At the PBEsol level, beta-molybdenum disilicide (remark: doubtful: the gap is so narrow that the bands may be crossed or inverted) shows a theoretical direct band gap of 0.533 eV.